At the SevenNet-0+D3(BJ) (machine-learned potential) level, Ga1 Ge1 H1 Sr1 (P3m1) shows a maximum zone-centre phonon frequency ω_max of the modelled cell of 790.7 cm⁻¹. At the r2SCAN+D3(BJ) level, a sheet of AlCl3 (C2/m) (3 layers) shows a calculated lowest direct band-gap energy E_dir of 6.045 eV. According to SevenNet-0 (machine-learned potential), a neutral vacancy on the cadmium sublattice in Cd1 Mg2 O4 Zn1 (P3m1) (32-atom cell, from the pure elements) has an E_form of 4.12 eV. At the PBE+D3(BJ) level, a neutral vacancy on the tin sublattice in Pt1 Sn1 Te4 (P2/m) (24-atom cell) shows a mean outward relaxation of the nearest neighbours around the defect of -0.089 Å and a max. displacement of host atoms of 0.232 Å. At the PBEsol level, a (001) slab of ordered Ge₀.₂₅Si₀.₇₅ (P2/m) (13.4 Å film, hydrogen-capped) (remark: doubtful) shows a γ (relative to bulk and molecular H₂) of 0.238 J/m2. At the PBEsol level, the (10-10) surface of MgCo2 (P63/mmc) (8.2 Å film) shows a WF of 3.81 eV. At the PBEsol level, a (100) slab of Pt2Mo-type VNi₂ (Immm) (6.2 Å film) shows a WF of 4.49 eV. According to r2SCAN, Pd1 Pt1 Sn8 (C222) has a ΔH_f of -0.18 eV per atom.